Formula & System & Method & Remark & O 1s core-electron binding energy (CEBE) from the adsorbate-free substrate's vacuum level on a scale anchored to one measured line [eV] & Binding energy offset of the oxygen 1s photoemission peak from the substrate's own peak [eV] & Initial-state component of the O 1s binding energy shift with respect to the substrate line [eV] & Screening component of the substrate-referenced oxygen 1s binding-energy shift [eV] \\
\hline
amorphous Al2O3 with 7.2 OH per nm² & surface O atom (bonded to H and Al, and to In of the adsorbate; level with the adsorbate-free surface's top heavy atom) beside intact adsorbed InMe3, coverage 0.90 per nm² & r²SCAN ΔSCF on r²SCAN+rVV10 geometries & its lab check passed, but had no case like this; one small patch, and a learned potential made the glass; the surface is metastable, as it has a lower form; at best metastable, as a reacted form is lower; a bond of the surface opens & 536.92 & 0.89 & 0.20 & 0.69 \\